Calculated properties

[PET-MAD-S 1.6 (machine-learned potential)] Al3NP2 (P3m1): arithmetic mean of the Voigt and Reuss shear moduli = 54.56 GPa, VRH Young's modulus = 137.9 GPa, c11 = 157.1 GPa, c12 = 54.33 GPa, c13 = 56.06 GPa, c33 = 242.6 GPa
[PET-OMAD-S (machine-learned potential)] Pt3Zn3AlSn (Amm2): arithmetic mean of the Voigt and Reuss shear moduli = 24.16 GPa, VRH Young's modulus = 68.60 GPa